DFT results

Compound & Space group & Theory & Result \\
\hline
SrMnAsF & No. 129 & r2SCAN & effective mass of electrons in the (001) plane 1.8 m0; electron m* (∥ c) 21 m0 \\
C$_{24}$H$_{40}$FeN$_2$O$_4$ & No. 2 & r²SCAN+rVV10 & electron effective mass along [110] 14 m0 \\
Cs$_4$CaNp$_3$O$_{12}$ & No. 229 & HSE06 & calculated bandgap energy 3.27 eV \\
C$_{10}$H$_{10}$Cl$_5$FeN$_2$ & No. 40 & r²SCAN+rVV10 & energy above the convex hull 171 meV atom⁻¹; E$_{coh}$ 4.67 eV per atom; density ρ 1.90 g cm⁻³ \\
orthorhombic perovskite caesium lead chloride & - & r²SCAN+rVV10 & energy separation between the two highest valence bands 0.61 eV \\
RbYSnCl$_6$ & No. 149 & r²SCAN+rVV10 shifted to the HSE06 gap & n$_∞$ 1.78; optical dielectric constant 3.16; RI at 589 nm 1.83; zero-frequency electronic birefringence Δn(0) 0.055; birefringence (λ = 589 nm) 0.064; Abbe number 22 \\
Sc3Cu2Ga3 & Cmcm & r2SCAN & average Bader volume of Sc 12.0 Å³; average Bader volume of Cu 18.4 Å³; average Bader volume of Ga 21.8 Å³ \\
Fr$_2$PaBr$_6$ & No. 225 & r²SCAN+rVV10 & VB1–VB2 splitting in the spin channel of the VBM 2.38 eV; depth of the opposite-spin valence-band top below the VBM 2.41 eV \\
AcMgOsO$_6$ & No. 149 & r2SCAN & average spin moment per Os atom including induced moments 1 μ_B \\
Ba$_5$AgGa$_2$ & No. 140 & r2SCAN & real part of the dielectric function at 633 nm -7.8; dielectric loss factor ε″ at 633 nm wavelength 9.9 \\
ScPdPtCu & I-4m2 & r2SCAN & magnitude of e²qQ/h at the Pd site 173 MHz; max. NQR freq. (Pd) 51.8 MHz; principal EFG component V$_{zz}$ at the Cu site -4.61 ×10²¹ V/m²; EFG asymmetry (Cu) 0.00; magnitude of e²qQ/h at the Cu site 24.5 MHz; max. NQR freq. (Cu) 12.3 MHz \\
MgIr$_2$O$_6$ & No. 136 & HSE06 & density-of-states mass m$_d$* for holes 3.7 m0; valence-band effective DOS at room temperature 1.8e+20 per cm³ \\
Nb$_8$Ni$_2$PdSb$_4$ & No. 121 & r2SCAN & unscreened Drude plasma energy 2.28 eV; smallest principal Drude plasma energy ħω_p 1.78 eV; lowest bulk plasmon energy 19.23 eV; solar absorptance of an opaque sample 42 %; daylight transmission at 10 nm thickness 19 %; hyperbolic window width 0.00 eV \\
monoclinic trirutile CrTa$_2$O$_6$ & - & r²SCAN+U & average spin moment per Cr atom including induced moments 4 μ_B \\
HgCdS2 & Pmn21 & r²SCAN+rVV10 & energy separation between the two highest valence bands 0.00 eV \\
Rb$_2$PaPu$_2$S$_6$ & No. 12 & r²SCAN+rVV10 & hole effective mass along the a axis 8.8 m0 \\
C$_{12}$H$_9$Br$_3$N$_2$Zn & No. 2 & r²SCAN + SOC & SOC-induced valence-band spin splitting 0.00 meV; coefficient α of the SOC-induced valence-band spin splitting 0.00 eV Å; conduction band spin-splitting energy 0.00 meV; spin-splitting parameter α of the conduction band 0.00 eV Å \\
Fe$_3$Al$_2$B$_2$ & No. 65 & r2SCAN & V/N 10.0 Å³/atom \\
CsPO3 & P21/c & r²SCAN + SOC & r2SCAN-calculated gap including spin-orbit effects 6.08 eV \\
Ir2NiGa & P4/mmm & r2SCAN & bulk resistivity times mean free path along the axis where the product is largest 18.7 ×10⁻¹⁶ Ω m² \\
Hf$_5$ZrZn$_4$ & No. 123 & r2SCAN & V/N 18.8 Å³/atom \\
La$_2$Pt$_3$Zn$_5$ & No. 72 & r2SCAN & hyperbolic window width 0.00 eV; mean interband ε″ (800–2500 nm) 49 \\
Cs6O(AsO4)Br & F-43m & r²SCAN+rVV10 & energy above the convex hull 54 meV atom⁻¹; E$_{coh}$ 3.54 eV per atom; density ρ 4.42 g cm⁻³ \\
CsLi$_2$YI$_6$ & No. 1 & r²SCAN+rVV10 & calculated min. direct gap 3.64 eV; calculated energy gap including spin-orbit interaction 3.31 eV \\
Sr(OH)Cl·2H2O & P4/nmm & r²SCAN+rVV10 & energy separation between the two highest valence bands 0.00 eV \\
HfRuC & No. 189 & r2SCAN & calculated bandgap energy 0.00 eV \\
MnHfTaO6 & P42nm & r²SCAN+U & average partial charge on manganese by Bader partitioning 1.90 e; average partial charge on hafnium by Bader partitioning 2.74 e; average partial charge on tantalum by Bader partitioning 3.04 e; average partial charge on oxygen by Bader partitioning -1.28 e \\
Sc$_6$RuRh$_5$ & No. 65 & r2SCAN & plasma frequency ω$_p$ 4.28 eV; root-mean-square Fermi velocity 7.14 ×10⁵ m/s; ρλ 20.6 ×10⁻¹⁶ Ω m²; plasma frequency along the direction where it is lowest 4.19 eV; largest principal plasma frequency 4.43 eV; ρ$_{0λ}$ along the best axis 18.7 ×10⁻¹⁶ Ω m² \\
Ti$_5$Zn$_2$Al & No. 139 & r2SCAN & 11 component of the elastic stiffness tensor in Voigt notation 166 GPa; 12 component of the elastic stiffness tensor in Voigt notation 89.3 GPa; 13 component of the elastic stiffness tensor in Voigt notation 89.6 GPa; 33 component of the elastic stiffness tensor in Voigt notation 155 GPa; 44 component of the elastic stiffness tensor in Voigt notation 105 GPa; 66 component of the elastic stiffness tensor in Voigt notation 87.5 GPa \\
BiBrCl$_4$ & No. 15 & HSE06 & calculated bandgap energy 3.54 eV \\
Sc$_4$Ti$_3$O$_{12}$ & No. 1 & r2SCAN & 45 component of the elastic stiffness tensor in Voigt notation -9.7 GPa; 46 component of the elastic stiffness tensor in Voigt notation -7.0 GPa; 56 component of the elastic stiffness tensor in Voigt notation -4.9 GPa \\
C14H15BrN2O & P-1 & r²SCAN+rVV10 & density-of-states mass of conduction electrons 6.3 m0; conduction band effective density of states N$_c$ at room temperature 4e+20 per cm³; E$_{CB2}$ − E$_{CB1}$ 0.07 eV; m$_h$* 22 m0; density-of-states mass m$_d$* for holes 13 m0; valence-band effective DOS at room temperature 1.2e+21 per cm³ \\